DFT results

According to r²SCAN+rVV10, a perovskite SrHfO3 supercell of 8 formula units with 1 Hf replaced by Zn and another 2 by Nb (lowest arrangement found, stress-free, space group P-1) (remark: not checked against measurements) has a mean strontium–ligand distance of 2.697 Å, a length of the shortest bond to any strontium atom of 2.485 Å, an effective coordination number of Sr of 8.7, a maximum displacement d_max of Sr from its ideal site of 0.25 Å, a mean zinc–ligand distance of 2.103 Å and a length of the shortest bond to any zinc atom of 2.036 Å. At the r²SCAN+rVV10 level, P42/nmc tetragonal HfO2, Sr on 6.25% of cation sites, compensating O vacancies on 3.12% of O sites (clamped to the polar phase's (111) plane at +2% biaxial strain, in its own lowest orientation, one quasi-random Hf30Sr2O62 cell) (remark: the tetragonal cell is distorted, and is tetragonal only on average) shows a mean Sr bond length of 2.481 Å.